SrCu2P4 in Fddd, no. 70 by r2SCAN => ε2 at 3 eV excluding the intraband (Drude) term 13, ε2 at 5 eV excluding the intraband (Drude) term 8.8
La4ScZn5 in P4/mmm, no. 123 by r2SCAN => ε2 at 0.5 eV excluding the intraband (Drude) term 75, ε2 at 0.75 eV excluding the intraband (Drude) term 47, ε2 at 1 eV excluding the intraband (Drude) term 34, ε2 at 1.25 eV excluding the intraband (Drude) term 34, ε2 at 1.5 eV excluding the intraband (Drude) term 29, ε2 at 2 eV excluding the intraband (Drude) term 19
CuAs in P6_3/mmc, no. 194 by r2SCAN => ε2 at 0.5 eV excluding the intraband (Drude) term 97, ε2 at 0.75 eV excluding the intraband (Drude) term 51, ε2 at 1 eV excluding the intraband (Drude) term 46, ε2 at 1.25 eV excluding the intraband (Drude) term 35, ε2 at 1.5 eV excluding the intraband (Drude) term 29, ε2 at 2 eV excluding the intraband (Drude) term 15
TiV2Mo in P4/mmm by r2SCAN => ε2 at 0.5 eV excluding the intraband (Drude) term 100, ε2 at 0.75 eV excluding the intraband (Drude) term 59, ε2 at 1 eV excluding the intraband (Drude) term 39, ε2 at 1.25 eV excluding the intraband (Drude) term 31, ε2 at 1.5 eV excluding the intraband (Drude) term 29, ε2 at 2 eV excluding the intraband (Drude) term 25
ScCu4Au in F-43m by r2SCAN => ε2 at 3 eV excluding the intraband (Drude) term 11, ε2 at 5 eV excluding the intraband (Drude) term 7.6
Zr2CuB2 in Cmmm, no. 65 by r2SCAN => ε2 at 0.5 eV excluding the intraband (Drude) term 41, ε2 at 0.75 eV excluding the intraband (Drude) term 25, ε2 at 1 eV excluding the intraband (Drude) term 19, ε2 at 1.25 eV excluding the intraband (Drude) term 18, ε2 at 1.5 eV excluding the intraband (Drude) term 15, ε2 at 2 eV excluding the intraband (Drude) term 12
Ta2Rh9Cu in P4/mmm, no. 123 by r2SCAN => ε2 at 3 eV excluding the intraband (Drude) term 25, ε2 at 5 eV excluding the intraband (Drude) term 8.1
Ag7Au2In2 in C2/m by r2SCAN => ε2 at 3 eV excluding the intraband (Drude) term 4.2, ε2 at 5 eV excluding the intraband (Drude) term 3.6
AgZn4Ga in C2/m, no. 12 by r2SCAN => ε2 at 3 eV excluding the intraband (Drude) term 10, ε2 at 5 eV excluding the intraband (Drude) term 2.5
CaPdAuGe2 in I-4m2 by r2SCAN => ε2 at 0.5 eV excluding the intraband (Drude) term 46, ε2 at 0.75 eV excluding the intraband (Drude) term 27, ε2 at 1 eV excluding the intraband (Drude) term 13, ε2 at 1.25 eV excluding the intraband (Drude) term 12, ε2 at 1.5 eV excluding the intraband (Drude) term 11, ε2 at 2 eV excluding the intraband (Drude) term 9.5
SrPt2AlSn in P2_1/m, no. 11 by r2SCAN => ε2 at 0.5 eV excluding the intraband (Drude) term 75, ε2 at 0.75 eV excluding the intraband (Drude) term 51, ε2 at 1 eV excluding the intraband (Drude) term 33, ε2 at 1.25 eV excluding the intraband (Drude) term 20, ε2 at 1.5 eV excluding the intraband (Drude) term 17, ε2 at 2 eV excluding the intraband (Drude) term 11
Ba3SrGa3 in P6_3/mmc, no. 194 by r2SCAN => ε2 at 0.5 eV excluding the intraband (Drude) term 23, ε2 at 0.75 eV excluding the intraband (Drude) term 20, ε2 at 1 eV excluding the intraband (Drude) term 19, ε2 at 1.25 eV excluding the intraband (Drude) term 19, ε2 at 1.5 eV excluding the intraband (Drude) term 19, ε2 at 2 eV excluding the intraband (Drude) term 18